First-principles data

Within HSE, Hf4MoTi in #38 is found to have a DOS near E_F (about ±0.2 eV) of 0.746 states/eV per atom.

Within r²SCAN, AlNi3RuTi3 in #160 is found to have a DOS near E_F (about ±0.2 eV) of 0.829 states/eV per atom.

Nb3S6W in #146 was studied in MN15-L, where its DOS near E_F (about ±0.2 eV) equals 0.547 states/eV per atom.

bcc Nb was studied in vdW-DF-C09, where its DOS near E_F (about ±0.2 eV) equals 1.541 states/eV per atom and its average Fermi velocity equals 5.588 10⁵ m/s.

Within r2SCAN-L, Al2Lu4PdPt in #25 is found to have a DOS near E_F (about ±0.2 eV) of 0.812 states/eV per atom.

Within GGA-PBEsol, ZrNiGe4 in P4/mmm (-2% biaxial strain in the (001) plane) is found to have a DOS near E_F (about ±0.2 eV) of 0.396 states/eV per atom, a strain energy of 6.760 meV per atom and an average in-plane stress (tensile positive) of -3.228 GPa.

PtZn2Ge in P63/mmc was studied in r2SCAN+rVV10 (remark: doubtful: the k-mesh, or the interpolation on it, may be too coarse), where its DOS near E_F (about ±0.2 eV) equals 0.168 states/eV per atom.

InTa7 in #65 (under 9 GPa pressure) was studied in BLYP, where its DOS near E_F (about ±0.2 eV) equals 0.756 states/eV per atom.